First-principles data

Al2NP (R-3m), (10-10) surface, 5.5 Å film by revPBE (remark: doubtful: the k-mesh, or the interpolation on it, may be too coarse) => near-Fermi-level density of states (DOS, window half-width ≈ 0.2 eV) 0.258 states/eV per atom
rock salt titanium(III) nitride (Fm-3m), (110) face, 9.0 Å film by GGA-PBEsol => near-Fermi-level density of states (DOS, window half-width ≈ 0.2 eV) 0.398 states/eV per atom
rutile vanadium(IV) oxide by GGA-PBE => near-Fermi-level density of states (DOS, window half-width ≈ 0.2 eV) 0.787 states/eV per atom
AlBa₂As, slab cut parallel to the (010) plane, about 8 Å thick (on the ordered crystal's own axes), with In for the outermost Al by GGA-PBE => near-Fermi-level density of states (DOS, window half-width ≈ 0.2 eV) 1.024 states/eV per atom
Sn₄Ni₃ (C2/m) by LDA => near-Fermi-level density of states (DOS, window half-width ≈ 0.2 eV) 0.444 states/eV per atom
AgTi (P4/nmm), (100) face, 8.5 Å film by GGA-PBE => near-Fermi-level density of states (DOS, window half-width ≈ 0.2 eV) 0.816 states/eV per atom
Hf₂Te₃S₃ (Pm) by r2SCAN+rVV10 => near-Fermi-level density of states (DOS, window half-width ≈ 0.2 eV) 0.178 states/eV per atom
lautite (CuAsS) (Pnma), (010) surface, 7.5 Å film by GGA-PBE => near-Fermi-level density of states (DOS, window half-width ≈ 0.2 eV) 0.303 states/eV per atom
MnFeGaAs (P21) by LDA => near-Fermi-level density of states (DOS, window half-width ≈ 0.2 eV) 0.666 states/eV per atom, spin polarization ratio near the Fermi energy -57.63 %, largest atomic spin magnetic moment 2.113 μ_B
Au₂PtIr (P-6m2), (11-20) face, 5.5 Å film by LDA => near-Fermi-level density of states (DOS, window half-width ≈ 0.2 eV) 1.022 states/eV per atom
Ta2PdSe6 (C2/m) by r2SCAN+rVV10 => near-Fermi-level density of states (DOS, window half-width ≈ 0.2 eV) 0.123 states/eV per atom
SnSrP (P4/nmm), (100) face, 6.5 Å film by revPBE => near-Fermi-level density of states (DOS, window half-width ≈ 0.2 eV) 0.237 states/eV per atom